Q: What does HLE17 give for TaScN2O (space group Pmc2_1)?
A: The hole effective mass (harmonic mean over directions) is 0.724 m_0.

Task: estimate the AK13 result for wurtzite-kesterite SnZnAg2S4.
Answer: hole effective mass (harmonic mean over directions) 0.756 m_0

Q: What does PBEsol give for AuAsTe4 (space group C2/m) (-1.5% uniaxial deformation along [100])?
A: The volume is 26.0 Å³ per atom.

Task: estimate the rSCAN result for B2NP (space group Pmc21).
Answer: enthalpy of formation -0.44 eV/atom

Q: What does HSE06 give for Li4AgNBr2 (space group R-3m)?
A: The enthalpy of formation is -0.74 eV/atom.

Task: estimate the r2SCAN+D3(BJ) result for Na2PtI6 (space group R-3) (+3% uniaxial strain along [11-20]).
Answer: lowest ω_opt(Γ) (< 0 if imaginary) 34.18 1/cm

Task: estimate the r²SCAN result for GaNi4Lu (space group F-43m).
Answer: DOS within ~0.2 eV of EF 0.722 states/eV per atom, Drude ħω_p (rms average over x, y and z) 3.705 eV and direction-averaged ρλ 10.89 10⁻¹⁶ Ω m²

Q: What does PBEsol give for NbHfCo4Si4 (space group Cmmm) (+2.4% uniaxial deformation along [100]) (remark: without LO-TO splitting)?
A: The ω_max(Γ) is 544 1/cm.

Task: estimate the r²SCAN result for gamma′-Co3Ta ((111) biaxial strain, ε∥ = +2.4%, ε⊥ = 0).
Answer: lowest ω_opt(Γ) (< 0 if imaginary) 158.7 1/cm

Q: What does BEEF-vdW give for TaTiMo2P4 (space group Amm2)?
A: The enthalpy of formation is -0.81 eV/atom.

Task: estimate the r²SCAN result for Ti2ScMgN (space group P4/mmm).
Answer: electrical resistivity at 300 K 30.2 μΩ-cm

Measurements on unstrained Al2BaO4 (P63) find a band gap of 5.8 eV (approximate).
Task: estimate the r²SCAN result for Al2BaO4 (space group C2) (-1.2% uniaxial deformation along [001]) (remark: doubtful).
Answer: computed E_gap 4.49 eV

Q: What does PBEsol give for Zr2ZnN (space group R3m) (at the lattice parameters of MgZr2N)?
A: The in-plane ρ0 × λ (⊥ c) is 12.60 10⁻¹⁶ Ω m² and the ρλ along the c-axis is 14.66 10⁻¹⁶ Ω m².

Q: What does PBEsol give for BiNiLa (space group F-43m)?
A: The enthalpy of formation is -0.70 eV/atom.

Q: What does HSE06 give for NiCaC2 (space group Amm2) (remark: doubtful)?
A: The computed lowest direct band-gap energy E_dir is 0.805 eV.

Q: What does PET-OMat-S (machine-learned potential) give for Sn4AsI2Br3 (space group C2/m)?
A: The transverse elastic wave velocity in the polycrystal is 1.348 km/s and the θD from the mean sound velocity is 134.4 K.

Q: What does MS0 give for Ag2Pt3 (space group P-3m1)?
A: The DOS within ~0.2 eV of EF is 0.802 states/eV per atom.

Q: What does LDA give for IrNaSeS (space group Cm) (remark: doubtful: it includes the strain energy of another functional's geometry)?
A: The mixing energy relative to NaIrS2 and NaIrSe2 in the R-3m structure is 9.538 meV/atom.

Task: estimate the rMS-RPBEl result for Mo5Ti2Ta (space group I4/mmm).
Answer: computed E_gap 0.00 eV

Task: estimate the HSEsol result for PbSn2Si (space group P-6m2).
Answer: computed E_gap 0.00 eV

Q: What does r²SCAN give for Sr2PI (space group P-3m1)?
A: The effective mass of electrons is 0.65 m_0.

Task: estimate the PBEsol result for Nb3CN2 (space group Amm2).
Answer: longitudinal sound velocity vl (polycrystalline) 8.124 km/s, transverse elastic wave velocity in the polycrystal 4.588 km/s and θD from the mean sound velocity 673.3 K

Q: What does r2SCAN+rVV10 give for Al2In2P3As (space group P3m1) (at the lattice parameters of Ga2Al2P3As)?
A: The computed lowest direct band-gap energy E_dir is 1.877 eV.

Q: What does PBEsol give for Hf2VAu (space group P4/mmm)?
A: The lowest ω_opt(Γ) (< 0 if imaginary) is 96.87 1/cm, the basal-plane ρe-ph at room temperature is 32.27 μΩ-cm, the 300 K lattice-scattering resistivity along c is 45.67 μΩ-cm, the total EPC strength λ is 0.684 and the electron mean free path at room temperature is 2.701 nm.